DFT results

When an O atom (bonded to 4 Hf at 2.11 to 2.32 Å; 1.9 Å into the amorphous HfO2 from the SiO2/HfO2 interface nearest the channel's upper face) in a stack of HfO2/SiO2 on Si0.75Ge0.25(001) strained to Si is calculated with HSE06 (remark: one small model of the interface; the alloy is an ordered stand-in), the oxygen partial atomic charge (IAO scheme, ground state) is -0.81 e. We ran r²SCAN on Gd-doped wurtzite AlN with Gd on 8.33% of cation sites ((0001) film, equibiaxial strain -2%, one SQS realization (Al$_{44}$Gd$_4$N$_{48}$), single polarization domain) (remark: not checked against measurements) and found that its C$_{11}$ is 382 GPa, its C$_{12}$ is 161 GPa, its C$_{13}$ is 118 GPa, its C$_{33}$ is 378 GPa and its C$_{44}$ is 97 GPa. When the F_O defect in a-In-Ga-O (In/Ga = 1/2) (fourfold oxygen site, Ga–O bonds of 1.88, 1.94, 2.03 and 2.07 Å before substitution, ε$_F$ at the CBM, ½F$_2$ and ½O$_2$ as references) is calculated with DD-PBE0 (remark: a learned potential made the glass; not checked against measurements; one site in one model), the energy of formation for charge state +1 is 0.08 eV. When a substitutional B impurity at the Ge site ($\mathrm{B_{Ge}}$) in α-quartz GeO$_2$ (P3$_1$21, No. 152) (charge 0, spin 1/2, about C1 symmetry, nucleus: Ge with 4 O at 1.74 Å, 4.43 Å from the atom with the most spin) is calculated with PBEsol on HSE06 geometries (remark: the isotropic part lacks core polarization), the isotropic ⁷³Ge hyperfine constant is 1.06 MHz and the anisotropic ⁷³Ge hyperfine coupling constant b (A∥ = a + 2b) is -0.05 MHz. We ran a collision-limit estimate on PBE0-D3(BJ) on the gas-phase reaction AlMe2Ph → AlMe2 + Ph (remark: not checked against measurements) and found that its log10 of the upper-bound first-order rate constant (s⁻¹) in the high-pressure limit at 200 °C is -22.4, its log10 of the upper-bound first-order rate constant (s⁻¹) in the high-pressure limit at 300 °C is -15.2 and its log10 of the upper-bound first-order rate constant (s⁻¹) in the high-pressure limit at 400 °C is -10.1. We ran optB88-vdW//rev-vdW-DF2 on the dissociation of adsorbed H$_2$O into adsorbed OH and H on Rh(211) (remark: the same calculation in rev-vdW-DF2 missed its lab check) and found that its activation energy from the adsorbed reactant is 0.69 eV and its energy of the activated complex relative to the reactant in the gas phase is 0.04 eV. When a surface Zn atom (bonded to 3 O, and to Cl of the adsorbate; 1.3 Å below the adsorbate-free surface's top heavy atom) beside reacted SiCl4 (split into Cl3Si (on O) and Cl (on Zn)) on hydroxylated wurtzite ZnO(0001) (5.6 bridging OH/nm²) (adsorbed at an areal density of 0.92/nm²) is calculated with r²SCAN ΔSCF on r²SCAN+rVV10 geometries (remark: its lab check passed, but had no case like this; the slab has an unscreened polarization field; the slab's own field lowers the top's lines by roughly 0.2 eV against the substrate's; its calibration, in a metal, may not carry over; other products may be lower), the E$_B$(Zn 2p3/2) (adsorbate-free surface E$_{vac}$ = 0, calibrated to one experimental line) is 1024.12 eV. When P–O bond cleavage by H2O in the PSG cluster model PO(OH)$_2$-OSi(OH)$_3$ in aqueous solution (microsolvated by 3 additional waters, in pure water, associative channel) is calculated with ωB97M-V/SMD//B3LYP-D4 (remark: this method missed its lab check), the ΔG of the reactant complex vs. separated reactants (25 °C) is -23.6 kJ/mol, the ΔG at 25 °C from the separated reactants to the first transition state (P–O bond formation with hydrogen transfer) is 114.3 kJ/mol, the Gibbs free energy of the first intermediate (adduct) relative to the separated reactants at 25 °C is 109.2 kJ/mol, the Gibbs free energy of the second intermediate (adduct) relative to the separated reactants at 25 °C is 74.9 kJ/mol, the G(TS3, P-O breaking + H transfer) − G(separated reactants) at 25 °C is 105.5 kJ/mol and the product-complex free energy at 25 °C, referenced to the free reactants is 0.5 kJ/mol. When LaPdIn$_2$ (Cmcm, No. 63) (r²SCAN meta-GGA geometry, axes labelled b, c, a from longest to shortest) is calculated with r²SCAN with spin–orbit coupling, the ballistic-limit conductance per cross-sectional area, current crossing the (111) plane is 0.415 ×10¹⁵ S/m². We ran RPBE-D3//r²SCAN+rVV10 on HCl adsorbed on β-Si3N4(0001) with 6.0 NH2 and 6.0 NH per nm² (coverage 0.67 per nm², intact) (remark: not checked against measurements; at best metastable, as a reacted form is lower in r2SCAN+rVV10) and found that its adsorption energy E$_{ads}$ (negative = exothermic) is -0.15 eV. We ran PBEsol (partly with r²SCAN force constants) + T-matrix and Boltzmann transport on W in an interstitial position ($\mathrm{W_{i}}$) in Si (defect conc. 1E20/cm³, charge 0) (remark: the same calculation in r2SCAN missed its lab check; from a small supercell, whose images affect the defect strongly) and found that its mean phonon scattering rate at 1 THz due solely to defect-induced IFC changes is 0.031 ns⁻¹, its mean phonon scattering rate at 1.5 THz due solely to defect-induced IFC changes is 0.21 ns⁻¹, its mean phonon scattering rate at 2 THz due solely to defect-induced IFC changes is 1.2 ns⁻¹, its mean phonon scattering rate at 3 THz due solely to defect-induced IFC changes is 110 ns⁻¹, its mean phonon scattering rate at 4 THz due solely to defect-induced IFC changes is 140 ns⁻¹ and its mean phonon scattering rate at 6 THz due solely to defect-induced IFC changes is 170 ns⁻¹. We ran r²SCAN+rVV10 on the reaction Si2H6(g) → Si2H5* + H* (dissociative adsorption) at the two atoms of one dimer (bare Ge and bare Ge) on clean Ge0.875Sn0.125(001)-2×1, strained to the lattice of Ge (−1.9%) (2.56 nm² cell) (remark: one random arrangement of the alloy) and found that its zero-point energy correction to the activation energy from the adsorbed state is -0.04 eV, its ΔE$_{ZPE}$ of the TS with respect to the separated reactants is -0.03 eV, its change in zero-point energy on adsorption, before reaction is 0.02 eV and its zero-point energy correction to the reaction energy from the separated reactants to the product is 0.01 eV. When the gas-phase dissociative electron attachment e⁻ + AgCl(CNMe) → AgCl + CNMe⁻ (as loosely held pieces) (CNMe: methyl isocyanide) is calculated with B2GP-PLYP-D3(BJ)//ωB97X-D3(BJ) (remark: not checked against measurements), the thermochemical threshold E$_{th}$(0 K) is 1.92 eV. We ran r²SCAN ΔSCF on r²SCAN+rVV10 geometries on a Cl atom (bonded to Mo) of intact adsorbed MoOCl4 on clean NiAl(110) surface (adsorbed at an areal density of 1.08/nm²) (remark: not checked against measurements; may be in another magnetic state; at best metastable, as a reacted form is lower; a charge-transfer final state, so the main line may lie higher) and found that its Cl 2p3/2 CLS vs. Mo-bonded Cl in gas-phase MoOCl$_4$ (WF of the adsorbate-free surface added) is -3.48 eV and its Cl 2p3/2 core-level shift minus its initial-state part, both relative to Cl bonded to Mo in gas-phase MoOCl$_4$ and with the adsorbate-free surface work function added is -2.21 eV. We ran r²SCAN+rVV10 on HfCp2Me2 adsorbed on bare W(110) (not dissociated, surface concentration 0.88E14 cm-2) (remark: partly dissociated, with a bond stretched by over 18%; at best metastable, as a reacted form is lower in r2SCAN+rVV10) and found that its E$_{def}$(surface) is 0.41 eV, its adsorbate deformation energy is 9.54 eV, its interaction energy of the deformed adsorbate and surface is -12.68 eV and its E$_{ads}$,nl (nonlocal dispersion part of the adsorption energy) is -1.38 eV. When H_i in an Pt(111)/a-SiO$_2$/Pt(111) stack (interface 1, 10.4 Å from the electrode's outer plane, in the amorphous SiO$_2$ film, 9.9×10¹³ /cm²) is calculated with HSE06 (remark: one site in one model; a lone defect's would differ; includes a false magnetism of the electrode; far spins add noise; only one void was searched; not checked against measurements), the E$_f$(E$_F$,electrode) relative to molecular H$_2$ is 1.17 eV.